Computed values

We ran DFT-r2SCAN on substitutional P on the Al sublattice at the (211) twin boundary in θ-CuAl2 (substituting on the most compressed Al site, one solute atom per 0.74 nm²) (remark: not checked against measurements) and found that its energy of the segregated solute minus that of the solute on a substitutional site in bulk CuAl2 is -0.12 eV.

We ran rev-vdW-DF2 on Cl substituting for Al at the coincidence interface of Al-terminated θ-CuAl2(001) with two sheets of graphene (one solute atom per 1.08 nm², matched at 3:20 surface cells, rotated by 15°, graphene strained by 3.5% and -0.4%) (remark: not checked against measurements; an idealized interface, with no sites tried inside the graphene; the solute relaxes over 1 Å off that site) and found that its segregation energy at the most stable site, relative to a substitutional site in bulk CuAl2 (negative = favorable segregation) is -1.92 eV.

When Cl substituting for Al at the metastable form of the coincidence interface of Al-terminated θ-CuAl2(001) with Ta-terminated WC-type TaN(0001) (one solute atom per 1.08 nm², matched at 3:15 surface cells, rotated by 15°, TaN strained by 0.1% and -3.7%) is calculated with RPBE (remark: not checked against measurements; an idealized interface, with no sites tried inside the TaN; the clean interface may be only metastable), the segregation energy at the most stable site, relative to a substitutional site in bulk CuAl2 (negative = favorable segregation) is -0.56 eV.